{"compound": "Sc6In2N", "space_group": "Fm-3m", "system": "neutral N vacancy, 36-atom cell, from the pure elements", "method": "r²SCAN", "energy of formation [eV]": 4.89}